compound  space group  case  functional  remark  result
gaseous Mo(NH2)4  -  name: tetraamidomolybdenum  G0W0@ωB97X-D3(BJ)//ωB97X-D3(BJ)  not checked against measurements  binding energy of occupied level 1, counted from the highest, with levels of like energy grouped 5.9 eV; binding energy of occupied level 2, counted from the highest, with levels of like energy grouped 9.0 eV; binding energy of occupied level 3, counted from the highest, with levels of like energy grouped 9.5 eV; binding energy of occupied level 4, counted from the highest, with levels of like energy grouped 10.7 eV; binding energy of occupied level 5, counted from the highest, with levels of like energy grouped 12.8 eV; binding energy of occupied level 6, counted from the highest, with levels of like energy grouped 13.0 eV
an O vacancy with added H near the interface of amorphous ZrO2 on amorphous Al2O3  -  1.8 Å into the amorphous ZrO2 from interface 1  HSE  one site in one model; the passivant doesn't stay bonded at the defect; its depth differs with its charge  total spin magnetic moment (q = +2) 1 μ_B; distance from the H atom to its nearest bonded neighbor, O, in the +2 charge state 0.969 Å; IAO atomic charge of H for the defect in charge state +2 0.40 e; largest local magnetic moment by Hirshfeld analysis, on Zr, charge state +2 0.40 μ_B
bare Ta(110)  -  surface Ta atom (bonded to 10 Ta, and to Zn of the adsorbate; level with the adsorbate-free surface's top heavy atom; one of 3 alike) beside reacted ZnEt2 (split into C2H5Zn (on Ta) and C2H5 (on Ta)), coverage 0.81 per nm²  r2SCAN on r2SCAN+rVV10 geometries  other products may be lower  ground-state QTAIM charge of Ta -0.04 e; net Bader charge of the core-ionized tantalum atom, core-hole charge included -0.76 e; max–min spread in initial-state Ta 4f7/2 chemical shifts among like atoms 0.06 eV
silanol-terminated SiO$_2$ (α-cristobalite, (101) face) with 4.9 single ≡Si–OH sites per nm²  -  C atom (bonded to 3 H and C; one of 4 alike) of intact adsorbed Zr(OEt)4, adsorbed at a surface density of 0.61 × 10¹⁴ per cm²  r2SCAN on r2SCAN+rVV10 geometries  -  ground-state QTAIM charge of C -0.03 e; net Bader charge of the core-ionized carbon atom, core-hole charge included -1.11 e; change in adsorbate Bader electron population from the ground state to the core-hole state (overestimates electron transfer) 0.04; max–min spread in initial-state C 1s chemical shifts among like atoms 0.21 eV
amorphous InGaZnO4  -  Zn atom (bonded to 4 O; 3.55 Å from the defect) at an O vacancy with one H 4.1 Å away (charge -1; as H on metal; the missing O was bonded to 2 Ga and 1 Zn; the metals nearest to the vacant site are In at 2.0 Å, In at 2.1 Å, In at 2.4 Å, Ga at 2.8 Å and Ga at 3.5 Å)  r²SCAN  not checked against measurements; a learned potential made the glass; it may ionize in a larger cell; metals trap two of the electrons, and in HSE06 such forms are almost never as stable as charge +1; without the cell's charged background, about 0.2 eV higher per unit of positive charge; with the core hole its sign may differ  initial-state Zn 1s core-level shift (CLS) from the mean Zn binding energy in the defect-free film 0.40 eV; initial-state Zn 1s core-level shift (CLS) from the same atom's binding energy in the pristine structure -0.06 eV
reaction WCp2* + H* → W(Cp)* + CpH* on W(110)  -  -  harmonic transition-state theory on RPBE//rev-vdW-DF2  an adsorbate's ring lies on the surface, and has nearly left its metal; the saddle is only one stage's, and another may be higher; DFT didn't follow the whole path  log10 of the forward rate coefficient in s⁻¹ per surface site at 200 °C, for unit coverages of the reactants -7.3; log10 of the forward rate coefficient in s⁻¹ per surface site at 300 °C, for unit coverages of the reactants -3.8; log10 of the forward rate coefficient in s⁻¹ per surface site at 400 °C, for unit coverages of the reactants -1.4
HfO2  Pca21  Si on Hf's site next to Ta on Hf's site, in its lowest form at each charge  HSE  not checked against measurements  formation energy relative to the unstrained crystal at -1.5% hydrostatic volume strain, charge -1, Fermi energy at the valence band edge 48 meV; formation energy relative to the unstrained crystal at +1.5% hydrostatic volume strain, charge -1, Fermi energy at the valence band edge -55 meV; strain-induced shift in formation energy under -2% in-plane biaxial strain on (001), q = -1, E$_F$ = E$_{VBM}$ 221 meV; strain-induced shift in formation energy under +2% in-plane biaxial strain on (001), q = -1, E$_F$ = E$_{VBM}$ -356 meV; strain-induced shift in formation energy for charge state q = -1 with E$_F$ at the valence band maximum, uniaxial stress along [100], ε = -1% 43 meV; strain-induced shift in formation energy for charge state q = -1 with E$_F$ at the valence band maximum, uniaxial stress along [100], ε = +1% -62 meV
amorphous Si$_2$N$_2$O network  -  reaction Si-O + CH3OH → Si-OCH3 + H-O of one molecule with one Si-O bond, one site selected for a low-lying transition state and product, d(Si–O) = 1.63 Å, ∠Si–O–Si = 120°, attacked Si with 3 O and 1 N neighbors, leaving O with 2 Si  r2SCAN+rVV10  this method missed its lab check on reaction energies; a learned potential made the glass; the attacked bond doesn't fully break  net reaction energy E$_{rxn}$ (reference: molecule in vacuum and empty glass matrix, negative values favorable) -0.69 eV